First-principles data

crystal & space group & case & functional & result \\
\hline
V₃Pd₁₀Tl₉ & C2/m & - & DFT-PBE & largest local magnetic moment (spin contribution) 2.390 μB \\
HfSiO4 & C2 & at 4 GPa & r²SCAN+rVV10 & calculated direct band gap 5.705 eV \\
InGaAl2Sb4 & Pmm2 & at 1 GPa & DFT-PBE & harmonic mean of the directional hole effective masses 0.075 m₀ \\
Ga2PAs & Pmn21 & -1% biaxial strain in the (001) plane & DFT-r2SCAN & harmonic mean of the directional hole effective masses 0.191 m₀; strain-induced change in total energy 1.906 meV per atom; average of the two in-plane principal stresses (tension taken as positive) -1.433 GPa \\
Ti₂TaVO₈ & Pmm2 & shear strain of +3% between the [100] and [001] directions & PET-OMat-S (machine-learned potential) & strain-induced change in total energy 1.371 meV per atom; shearing stress 1.053 GPa \\
La₂InPbSi₂ & Imm2 & - & MACE-MPA-0 (machine-learned potential) & lowest ω_opt(Γ) (< 0 if imaginary) -45.88 cm-1 \\
Y₂AuCuSb₄ & P4̄m2 & (001) biaxial strain, ε_∥ = +3%, ε_⊥ = 0 & PET-MAD-S 1.6 (machine-learned potential) & strain-induced change in total energy 21.47 meV per atom; average of the two in-plane principal stresses (tension taken as positive) 4.543 GPa \\
Cu2In3Sn & Amm2 & - & DFT-PBEsol & N(E) within ~0.2 eV of E_F 0.372 states/eV per atom \\